formula	system	theory	remark	ground-state partial charge on C from Bader analysis [e]	Bader charge of C with the core hole (hole charge included) [e]	Bader electron gain ΔN of the adsorbate in response to core ionization (overestimates the transferred charge)	initial-state ΔBE(C 1s) range across like atoms (max − min) [eV]
am-SiO$_{2}$ with a surface OH concentration of 4.1 per nm²	C atom (in C12H33HfN4; bonded to 3 H and N; C-N 1.44 Å; one of 3 alike) of reacted Hf(NEtMe)4 (turned into C12H33HfN4 (with H from the slab, on O)), areal coverage of 0.69 per square nanometer	r²SCAN on r²SCAN+rVV10 geometries	one small patch, and a learned potential made the glass; the surface is metastable, as it has a lower form; other products may be lower	0.40	-0.77	0.06	0.14